At the MS0 level, a neutral Y_In center in tetragonal Y2ScInO [P4/mmm, tetragonal] (30-atom cell, from the pure elements) (remark: doubtful: it includes the strain energy of another functional's geometry) shows a defect formation enthalpy ΔHf of 2.92 eV. At the MACE-MPA-0 (machine-learned potential) level, orthorhombic Mn3Cr5Co [Imm2, orthorhombic] (remark: doubtful: the cell and its end members may not have kept one structure) shows a mixing enthalpy with respect to I4/mmm Mn8Co and I4/mmm Cr8Co of 9.726 meV per atom. At the DFT-PBEsol level, cubic Ni3Ga7 [Im-3m, cubic] shows an average DOS within approximately ±0.4 eV of the Fermi level of 0.260 states/eV per atom. At the vdW-DF-C09 level, a Zn_In center (site 4 of 4) in tetragonal Ca2LaIn9 [P4/mmm, tetragonal] (1 in 18) (remark: doubtful: it includes the strain energy of another functional's geometry) shows a substitutional energy of 0.48 eV.